Computed values

compound & space group & system & theory & result \\
\hline
CdPtRh$_{2}$O$_{6}$ & Cmmm, No. 65 & - & DFT-HSE06 & electronic DOS in a window of about ±0.4 eV centered on the Fermi energy 0.281 states/eV per atom \\
Zr$_{3}$NiO & Cmcm, No. 63 & Si incorporated on the Ni sublattice ($\mathrm{Si_{Ni}}$), 1/6 substitution & DFT-r2SCAN & electronic DOS in a window of about ±0.4 eV centered on the Fermi energy 0.674 states/eV per atom \\
Y$_{6}$FeTe$_{2}$ & P$\bar{6}$2m, No. 189 & Se incorporated on the Te sublattice ($\mathrm{Se_{Te}}$), 1/6 substitution & DFT-r2SCAN & electronic DOS in a window of about ±0.4 eV centered on the Fermi energy 0.825 states/eV per atom; spin polarization near the Fermi level 5.74 %; largest atomic spin magnetic moment 2.602 μB \\
Ti3Sn & Pm-3n & Sb substituting for Sn, 1 in 8 & DFT-r2SCAN & electronic DOS in a window of about ±0.4 eV centered on the Fermi energy 1.422 states/eV per atom \\